Q: What does r2SCAN+rVV10 give for RbCu₃Se₂ in No. 164?
A: The electrons per atom (filled shells, Rb 4p) is 6.0, the band centre from the valence band top (filled shells, Rb 4p) is -11.12 eV, the electrons per atom (filled shells, Cu 3d) is 9.8, the band centre from the valence band top (filled shells, Cu 3d) is -2.19 eV, the electrons per atom (filled shells, Se 4p) is 4.9 and the band centre from the valence band top (filled shells, Se 4p) is -3.18 eV.